First-principles data

| Crystal | Symmetry | System | Functional | Remark | Result | experiment |
|---|---|---|---|---|---|---|
| Pt3NiGeSi3 | Pm | P = 4 GPa | r2SCAN | - | density of states N(E) averaged over approximately EF ± 0.2 eV 0.255 states/eV per atom | - |
| PtSeTe | P3m1 | - | PW91 | - | density of states N(E) averaged over approximately EF ± 0.2 eV 0.335 states/eV per atom | - |
| In2PSb | R3m | - | PBE+D3 | doubtful | density of states N(E) averaged over approximately EF ± 0.2 eV 0.059 states/eV per atom | - |
| ZrTiNb2N4 | R3m | - | optB86b-vdW | - | density of states N(E) averaged over approximately EF ± 0.2 eV 0.406 states/eV per atom | - |
| TaCrN2 | P-3m1 | on the lattice of TaMoN2 | PW91 | - | density of states N(E) averaged over approximately EF ± 0.2 eV 0.619 states/eV per atom; Fermi velocity averaged over the Fermi surface 2.642 10⁵ m/s; spin polarisation near the Fermi level 22.17 %; maximum local spin moment 1.525 μB | - |
| ZnPtAs2 | R3m | - | PBE | - | density of states N(E) averaged over approximately EF ± 0.2 eV 0.497 states/eV per atom; Fermi velocity averaged over the Fermi surface 6.000 10⁵ m/s | - |
| NiSi | Pmmn | - | optB88-vdW | - | density of states N(E) averaged over approximately EF ± 0.2 eV 0.303 states/eV per atom; Fermi velocity averaged over the Fermi surface 5.750 10⁵ m/s; polycrystalline shear modulus in the Voigt-Reuss-Hill approximation 54.03 GPa; Young's modulus E in the Hill approximation 144.5 GPa; VRH Poisson's ratio 0.338; polycrystalline longitudinal sound velocity 6.049 km s⁻¹ | NiSi (Pnma): Young's modulus = 132 GPa (average in polycrystalline thin film) |
| Hf2S | P6_3/mmc | -2.4% biaxial strain in (0001), no Poisson relaxation | AM05 | - | density of states N(E) averaged over approximately EF ± 0.2 eV 0.442 states/eV per atom | - |
| MgSnN2 | P-6m2 | - | r2SCAN | doubtful | density of states N(E) averaged over approximately EF ± 0.2 eV 0.030 states/eV per atom | - |
| MnIn2TiO6 | P-6m2 | -1% uniaxial strain along [11-20] | LDA | doubtful: the average over energy may be far from the value at the Fermi level itself, and can even change the other way | density of states N(E) averaged over approximately EF ± 0.2 eV 0.343 states/eV per atom; spin polarisation near the Fermi level -16.50 % | - |
| Zr3CN2 | P-3m1 | under biaxial strain of -1% in the (0001) plane | PBEsol | - | density of states N(E) averaged over approximately EF ± 0.2 eV 0.295 states/eV per atom; E(ε) − E(0) 4.025 meV/atom; direction-averaged in-plane stress σip (positive for tension) -5.104 GPa | - |
| InC | P6_3/mmc | - | PBEsol | - | density of states N(E) averaged over approximately EF ± 0.2 eV 0.478 states/eV per atom; Fermi velocity averaged over the Fermi surface 6.338 10⁵ m/s | - |
| Sn7C | P-43m | - | LDA | - | density of states N(E) averaged over approximately EF ± 0.2 eV 0.383 states/eV per atom | - |
| TiMoSi4 | Amm2 | -0.8% [100] uniaxial strain | PBEsol | - | density of states N(E) averaged over approximately EF ± 0.2 eV 0.598 states/eV per atom; E(ε) − E(0) 0.382 meV/atom; longitudinal stress in uniaxial tension (+) or compression (−) -1.018 GPa | - |
| gamma TiAl | - | - | LDA | - | density of states N(E) averaged over approximately EF ± 0.2 eV 0.869 states/eV per atom; Fermi velocity averaged over the Fermi surface 3.837 10⁵ m/s; ΔE relative to the CuPt-type structure -238.9 meV/atom | - |
| NbFeCoSi | F-43m | [110] axis strained by +3%, remaining dimensions unchanged | PBEsol | - | density of states N(E) averaged over approximately EF ± 0.2 eV 0.318 states/eV per atom; Fermi velocity averaged over the Fermi surface 2.507 10⁵ m/s; spin polarisation near the Fermi level 85.97 %; maximum local spin moment 1.096 μB; longitudinal stress in uniaxial tension (+) or compression (−) 9.831 GPa | - |
| beta-NiAs2 | - | - | AM05 | - | density of states N(E) averaged over approximately EF ± 0.2 eV 0.391 states/eV per atom | - |
| Li2Ta2P3Cl3 | Amm2 | - | LDA | - | density of states N(E) averaged over approximately EF ± 0.2 eV 0.374 states/eV per atom | - |
| Hf2ZrTiN4 | P2/m | - | PBEsol | - | density of states N(E) averaged over approximately EF ± 0.2 eV 0.352 states/eV per atom | - |
| Ta3NbC4 | P3m1 | on the lattice of Ta3NbN4 | PBE | - | density of states N(E) averaged over approximately EF ± 0.2 eV 0.706 states/eV per atom | - |
| Hg5STe4 | R3m | - | PBEsol | - | density of states N(E) averaged over approximately EF ± 0.2 eV 0.059 states/eV per atom | - |
| AgCo | R-3m | - | PBEsol | - | density of states N(E) averaged over approximately EF ± 0.2 eV 1.088 states/eV per atom; spin polarisation near the Fermi level -74.26 %; maximum local spin moment 1.821 μB; free-carrier plasma energy averaged over all directions 6.922 eV; intraband plasma energy for polarisation parallel to the basal plane 7.095 eV; ωp ∥ c 6.563 eV | - |
| C40 VSi2 | P6222 | - | optB86b-vdW | - | density of states N(E) averaged over approximately EF ± 0.2 eV 0.563 states/eV per atom | - |
| Ni2AsI | R3m | - | PBE | - | density of states N(E) averaged over approximately EF ± 0.2 eV 0.937 states/eV per atom; Fermi velocity averaged over the Fermi surface 3.932 10⁵ m/s | - |
| Fe2AsCl | - | sheet, -1.6% uniaxial strain along a shortest lattice vector | PBEsol | - | density of states N(E) averaged over approximately EF ± 0.2 eV 0.475 states/eV per atom; spin polarisation near the Fermi level 38.36 %; maximum local spin moment 2.360 μB; E(ε) − E(0) -0.363 meV/atom; σ2D (uniaxial, tensile positive) 0.194 N/m | - |
| WMoN2 | P3m1 | +2.4% [11-20] uniaxial strain | PBEsol | - | density of states N(E) averaged over approximately EF ± 0.2 eV 0.347 states/eV per atom; E(ε) − E(0) 9.170 meV/atom; longitudinal stress in uniaxial tension (+) or compression (−) 12.17 GPa | - |
| WN | P6_3mc | under biaxial strain of -1.2% in the (10-10) plane | PBEsol | - | density of states N(E) averaged over approximately EF ± 0.2 eV 0.653 states/eV per atom; Fermi velocity averaged over the Fermi surface 4.004 10⁵ m/s; E(ε) − E(0) 5.116 meV/atom; direction-averaged in-plane stress σip (positive for tension) -5.558 GPa | - |
| BaPd2As2 | P4/mmm | - | MS2 | - | density of states N(E) averaged over approximately EF ± 0.2 eV 0.331 states/eV per atom | - |
| WNbSi4 | C2/m | - | PBE | - | density of states N(E) averaged over approximately EF ± 0.2 eV 0.256 states/eV per atom | - |
| CoPt2Ni | R-3m | - | PBEsol | doubtful | density of states N(E) averaged over approximately EF ± 0.2 eV 1.140 states/eV per atom; Fermi velocity averaged over the Fermi surface 3.572 10⁵ m/s; spin polarisation near the Fermi level -60.10 % | - |
| Zr2CoCu | Pm | +1.5% [001] uniaxial strain | LDA | - | density of states N(E) averaged over approximately EF ± 0.2 eV 0.881 states/eV per atom; Fermi velocity averaged over the Fermi surface 2.275 10⁵ m/s | - |
| LuPdIn | P-62m | under biaxial strain of -1% in the (0001) plane | PBEsol | - | density of states N(E) averaged over approximately EF ± 0.2 eV 0.620 states/eV per atom; direction-averaged in-plane stress σip (positive for tension) -1.354 GPa | - |